Task: estimate the HSE06 hybrid DFT result for PdTa$_3$(100) in Cmmm, #65 (8.6 Å film).
Answer: calculated energy gap 0.00 eV

Q: What does N12 give for PdPtZr$_2$ in Pmn2$_1$, #31?
A: The V/N is 18.6 A^3/atom.